RPBE//rev-vdW-DF2 predicts that O3 adsorbed on Ru(10-15) precovered with 1.2 dmpd per nm² (1.69 nm² cell, dmpd: 2,4-dimethylpentadienyl) (remark: the same calculation in rev-vdW-DF2 missed its lab check on clean surfaces; an adsorbed state may be short-lived; it may split as it lands) has an E_ad (negative = bound) of -3.35 eV.
rev-vdW-DF2 gives RhCl(PF3)2 adsorbed on the Rh(211) surface precovered with 5.6 × 10^14 Al atoms/cm² (1.78 nm² cell) (remark: this method missed its lab check on clean surfaces; an adsorbed state may be short-lived; it may split as it lands) an E_ad (negative = bound) of -3.88 eV.